Simulation summary

PBEsol gives TaSi5C5Sn in P3m1 a density of electronic states g(E) within roughly 0.4 eV on either side of the Fermi level of 0.274 states/eV per atom.
LDA predicts that tetragonal AuAlS2 in #123 (+1% biaxial strain in the (010) plane) has a density of electronic states g(E) within roughly 0.4 eV on either side of the Fermi level of 0.332 states/eV per atom.